[r2SCAN+rVV10 on rescaled r2SCAN geometries] nickel monoaluminide (space group Pm3̄m), one Ar atom captured by the Al monovacancy, 8 Ni and 6 Al around the argon atom (remark: not checked against measurements; the small cell strains the interstitial, raising its energy; the lone vacancy reconstructs, with one Ni atom moved from its own site to a site of Al): E_b of interstitial Ar to the vacancy (no ZPE, E_b > 0 for attraction) = 5.60 eV, trapping energy of interstitial argon at the vacancy (positive if trapping is favourable, including r2SCAN zero-point energy) = 5.62 eV
[PBEsol on rescaled r2SCAN geometries] titanium mononitride (space group Fm3̄m), one Ar atom captured by the Ti monovacancy, 6 N and 12 Ti around the argon atom (remark: not checked against measurements; the small cell strains the interstitial, raising its energy): E_b of interstitial Ar to the vacancy (no ZPE, E_b > 0 for attraction) = 6.22 eV, trapping energy of interstitial argon at the vacancy (positive if trapping is favourable, including r2SCAN zero-point energy) = 6.21 eV
[r²SCAN] molybdenum (space group Im3̄m), Ar bound to a monovacancy, Ar adjacent to 14 Mo (remark: not checked against measurements): E_b of interstitial Ar to the vacancy (no ZPE, E_b > 0 for attraction) = 7.48 eV, binding energy E_b between the vacancy and the Ar interstitial (zero-point vibrations included, positive if binding is favourable) = 7.52 eV